Simulation summary

* monoclinic HfO$_{2}$, zirconium-nitrogen pair (Zr$_{Hf}$–N$_{i}$), charge +3, atom: Zr with 6 O at 1.99 to 2.31 Å and 1 N at 2.36 Å, part of the defect: PBEsol ΔSCF on r2SCAN geometries (remark: such values missed their lab check, which had only other elements) Zr 3d XPS chemical shift vs. Zr on the Hf site (q = 0) 0.22 eV
* α-Al$_{2}$O$_{3}$ (#167), carbon-lanthanum pair (C$_{O}$–La$_{Al}$), in its lowest form at each charge: hybrid DFT (HSE06) (remark: not checked against measurements) P$_{min}$ (q = 0), lowest principal value of the elastic dipole tensor P$_{ij}$ (P > 0 for expansion) 28.2 eV, second-largest principal component of the elastic dipole tensor for charge state 0 (positive if the defect expands the lattice) 32.0 eV, largest eigenvalue of the defect force-dipole tensor at charge 0 (positive when the defect expands the lattice) 47.7 eV
* amorphous tin zinc oxide (Sn:Zn = 1:1 in atomic ratio) with interstitial hydrogen, 155-atom sample no. 6, Fermi level at the conduction band minimum, against ½H2: HISS (remark: a learned potential made the glass; not checked against measurements; includes a lasting rearrangement of the glass) formation energy of a hydroxyl with two nearby trapped electrons at the most stable site in charge state -1 0.40 eV
* glassy InGaZnO$_{4}$, O atom (neighbours Ga at 1.81 Å (which has 4 O), In at 2.17 Å (5 O), In at 2.21 Å (6 O); 3.6 Å from the defect) at an O vacancy with one H 4.1 Å away (charge 0; as H on metal; the missing O was bonded to 2 In, 1 Ga and 1 Zn; the metals nearest to the vacant site are In at 1.9 Å, In at 2.1 Å, Zn at 2.2 Å, Ga at 3.3 Å and Ga at 3.4 Å): LAK on r2SCAN geometries (remark: not checked against measurements; a learned potential made the glass; it may ionize in a larger cell; this form is never the stable one in HSE06) Fermi contact coupling A$_{iso}$ of ¹⁷O -63.1 MHz, ¹⁷O HFC tensor principal value of least magnitude -52.4 MHz, intermediate-magnitude principal value of the ¹⁷O hyperfine tensor -52.8 MHz, ¹⁷O hyperfine coupling A$_{zz}$ (largest-magnitude principal value) -83.9 MHz
* bare Nb(110) substrate, ordered monolayer of the carboxylic acid C13H26O2 (R-COOH → RCOO* + ½ H2, R = dodecyl), 3.72 molecules per nm², 2 per cell: rev-vdW-DF2 (remark: this kind of calculation missed its lab check; such tilts were far too large; a carboxylate has bent over, and binds through its carbon too) average cant angle of the tails, measured from the surface normal 50 °
* near-interfacial O_i defect in an a-HfO$_{2}$/a-InGa$_{3}$Zn$_{2}$O$_{8}$ stack, 5.9 Å into the amorphous InGa3Zn2O8 from interface 1, bonded to 1 Ga + 1 O + 1 Zn at charge 0, bonded to 3 Ga at charge -2: hybrid DFT (HSE06) (remark: one site in one model; a metastable level; the glass itself may hold the carrier; the defect moves or rebonds away from this site; its depth differs with its charge; this method missed its lab check; includes rebonding) configuration coordinate displacement ΔQ for the 0/-1 transition 16.9 amu^½ Å
* wurtzite AlN (P63mc), Ta on Al's site, charge 0, spin 1, about C3v symmetry, nucleus: Al with 4 N at 1.87 to 1.92 Å, 2.88 Å from the atom with the most spin, mean of 3 alike: PBEsol on HSE06 geometries (remark: the isotropic part lacks core polarization) ²⁷Al isotropic hyperfine coupling constant 15.4 MHz, ²⁷Al dipolar hyperfine coupling b (A$_{∥}$ = a$_{iso}$ + 2b) -0.19 MHz
* CH3OH adsorbed on Ru(0001) precovered with 1.3 (Cp) per nm², 1.59 nm² cell: RPBE//rev-vdW-DF2 (remark: the same calculation in rev-vdW-DF2 missed its lab check on clean surfaces) E$_{ads}$ (negative if bound) 0.03 eV
* ZrHfO$_{4}$ (#7), nitrogen-tantalum pair (N$_{O}$–Ta$_{Hf}$), polar orthorhombic phase, Hf and Zr in alternate (001) planes, charge +1, spin 1/2, on the O site with 2 Hf and 1 Zr at a mean 2.11 Å, about C1 symmetry, nucleus: O with 1 Ta at 2.15 Å, 2 Zr at 2.17 to 2.31 Å, 1 Hf at 2.18 Å and 1 O at 2.46 Å, 2.63 Å from the atom with the most spin: r2SCAN on HSE06 geometries (remark: this charge is never the stable one) eQV_zz/h at the ¹⁷O nucleus -2.59 MHz, spin-up minus spin-down electron count in the atom's Voronoi cell 0.046 electrons
* amorphous In-Zn-O with In:Zn = 5:1, O atom (bonded to 3 In at 2.05 to 2.09 Å), defect-free, quenched sample 4: r2SCAN with semicore states (remark: such values missed their lab check; a learned potential made the glass) ¹⁷O C_Q 4.99 MHz
* HfSiO$_{4}$ with an amorphous structure, reaction Hf-O + CH3OH → Hf-OCH3 + H-O of one molecule with one Hf-O bond, at one 2.11 Å bond picked as typical, with the attacked Hf bonded to 6 O, and the leaving O to 1 Si and 2 Hf at angles of 92° and 135° to the bond: r2SCAN+rVV10 (remark: this method missed its lab check on reaction energies; a learned potential made the glass; other bonds change too; the search is unsure in glasses with a metal; the attacked bond doesn't fully break) ΔG$_{r}$ (T = 25 °C, p$_{i}$ = 1 bar for every gas) 1.95 eV, ΔG$_{r}$ (T = 400 °C, p$_{i}$ = 1 bar for every gas) 2.73 eV, ΔG$_{r}$ (T = 900 °C, p$_{i}$ = 1 bar for every gas) 3.73 eV
* amorphous In-Ga-O with In:Ga = 1:5, O atom (neighbours Ga at 1.82 Å (which has 4 O), Ga at 1.89 Å (5 O), Ga at 1.89 Å (4 O); 3.89 Å from the defect) at interstitial H (charge -1; as H on metal; nearest metals Ga at 1.6 Å, Ga at 2.3 Å, Ga at 2.4 Å, Ga at 2.9 Å and In at 3.2 Å): LAK on r2SCAN geometries (remark: such values missed their lab check; a learned potential made the glass; usually not the lowest form at this charge) ¹⁷O C_Q 5.37 MHz, electric field gradient asymmetry parameter 0.39
* amorphous Ga-Zn-O with Ga:Zn = 1:5, Zn atom (neighbours O at 1.90, 1.96, 1.96 and 2.01 Å; nearest metal Zn at 2.59 Å; 3.76 Å from the defect) at an O vacancy (charge +2; the missing O was bonded to 1 Ga and 2 Zn; nearest metals Ga at 2.4 Å, Zn at 2.7 Å, Zn at 2.7 Å, Zn at 2.7 Å and Zn at 2.8 Å): DFT (r2SCAN) (remark: not checked against measurements; a learned potential made the glass; without the cell's charged background, about 0.2 eV higher per unit of positive charge; with the core hole its sign may differ) initial-state ΔBE(Zn 1s) vs. the Zn mean in the defect-free film 0.42 eV, Zn 1s binding energy shift in the initial-state approximation, relative to the same atom without the defect 0.64 eV
* reaction of NH$_{2}$OH with SiH(OH)$_{3}$ in water to give Si(OH)$_{3}$(ONH$_{2}$) and H$_{2}$, undissociated molecules at 1 mol/L in pure water, no explicit solvent: DLPNO-CCSD(T)/CBS//B3LYP-D4 plus ωB97M-V/SMD solvation (remark: checked against only a few measurements) reaction Gibbs energy Δ$_{r}$G at 25 °C -74.8 kJ mol⁻¹
* hydroxylated monoclinic ZrO2(001), with 7.5 bridging OH per nm², surface Zr atom (bonded to 6 O, and to O of the adsorbate; 1.1 Å below the adsorbate-free surface's top heavy atom) beside the adsorbed product of the step O-Hf(NMe2)3* + H2O → O-Hf(NMe2)2(OH)* + HNMe2 (earlier: Hf(NMe2)4 binds at O-H and loses NMe2 as HNMe2), coverage 0.93 per nm²: HSE06 ΔSCF on r2SCAN+rVV10 geometries (remark: its lab check passed, but had no case like this; its calibration, in a metal, may not carry over; the product may have lower forms; less sure for a transition metal in a compound) Zr 3d5/2 BE (vs. E$_{vac}$ of the adsorbate-free surface, one-point calibration to experiment) 186.63 eV
* shorted MIM capacitor with a wurtzite GaN(0001) layer and SrVO$_{3}$(001) electrodes (VO$_{2}$ termination), 8 cation planes thick, cubic perovskite SrVO3 strained to fit the film, abrupt single-domain model: PBEsol on r2SCAN+rVV10 geometries (remark: the same calculation in HSE06 missed its lab check; an electrode reconstructed; sensitive to spin; a band edge is near the Fermi level in r2SCAN+rVV10, so carriers may spill into the film; in GaN, electron barriers came out too high and hole barriers too low) electron barrier Φ$_{e}$ at the interface with negative bound polarization charge 1.21 eV, electron Schottky barrier height with polarization pointing toward the interface -0.26 eV, hole Schottky barrier height with polarization pointing away from the interface 0.72 eV, hole Schottky barrier height with polarization pointing toward the interface 2.18 eV
* rocksalt MgO with 1 Al_Mg and 1 Li_Mg per 16 f.u., lowest arrangement found, stress-free, space group I4/mmm: r2SCAN+rVV10 (remark: not checked against measurements) greatest distance of any O atom from its ideal site 0.18 Å
* zincblende ZnSe, gold-on-zinc substitution (Au$_{Zn}$), in its lowest form at each charge: hybrid DFT (HSE06) (remark: not checked against measurements) relaxation volume ΔV$_{rel}$ of the -1 charge state, Fermi energy at the valence band edge 5.6 Å^3, charge-state -1 relaxation volume, Fermi level pinned to the conduction band edge -5.9 Å^3, ∂E^f/∂ε$_{biax}$, (001) plane, tensile ε > 0, q = -1, E$_{F}$ = VBM -18 meV/%, rate of change of formation energy with axial tensile strain, stress applied along [110] only, charge -1, electron chemical potential at the valence band maximum -9 meV/%
* isolated Ni(ads) at step B (triangular microfacet) of Ag(111): RPBE adsorption energy difference between the foot of the step and the terrace (step minus terrace, negative if the step is favored) -0.563 eV
* reaction Si2H6* → 2 SiH3* on Si-terminated IrSi(011) (axes b < a < c) precovered with 2.5 CH2CHCH2 per nm², 1.57 nm² cell: optB88-vdW//rev-vdW-DF2 (remark: the same calculation in rev-vdW-DF2 missed its lab check on clean surfaces' barriers; it may split as it lands; the path may rise further; only an estimate, as no saddle converged) forward activation barrier from the adsorbed reactant 0.39 eV
* amorphous In-Zn-O with In:Zn = 1:3, Zn atom (bonded to 4 O; 3.51 Å from the defect) at an O vacancy with one H 2.5 Å away (charge -1; as H on metal; the missing O was bonded to 1 In and 3 Zn; the metals nearest to the vacant site are Zn at 1.5 Å, Zn at 1.7 Å, In at 2.1 Å, Zn at 2.1 Å and Zn at 3.1 Å): HSE06 on r2SCAN geometries (remark: such values missed their lab check; a learned potential made the glass; it may ionize in a larger cell; metals trap two of the electrons, and in HSE06 such forms are almost never as stable as charge +1) QCC C_Q for Zn-67 20.0 MHz
* amorphous indium gallium zinc oxide with an atomic ratio of In:Ga:Zn = 3:1:1, O atom (bonded to 1 In, 1 Ga and 1 Zn; 2.37 Å from the defect) at an O vacancy (charge 0; the missing O was bonded to 1 In and 2 Ga; nearest metals In at 1.4 Å, Ga at 1.8 Å, Ga at 2.3 Å, In at 3.5 Å and In at 3.5 Å): DFT (r2SCAN) (remark: such values missed their lab check; a learned potential made the glass; it may ionize in a larger cell; the sign means little, as η is near 1) ¹⁷O C_Q -3.17 MHz, electric field gradient asymmetry parameter 0.92
* cleavage of the Ti–O bond of the titanium silicate cluster model Ti(OH)$_{3}$-OSi(OH)$_{3}$ by OH⁻ in water, 3 further explicit waters, etchant at 1 mol/L, hydrolysis: ωB97M-V/SMD//B3LYP-D4 (remark: this method missed its lab check; the vibrations don't confirm a saddle; includes the metal's uptake of water; the metal may hold too few waters; forms with a further bridge, which can be much lower, were left out) electronic energy change from isolated reactants to the transition state for titanium–oxygen bond cleavage -98.1 kJ mol⁻¹
* clean hexagonal La$_{2}$O$_{3}$(0001) surface, reaction LaCl3(NH3)* + NH3(g) → LaCl3(NH3)2* at a top La atom (originally bonded to 6 O), 1.20 nm² cell: r2SCAN+rVV10 (remark: not checked against measurements; a state may be metastable) ligand-uptake reaction energy -0.47 eV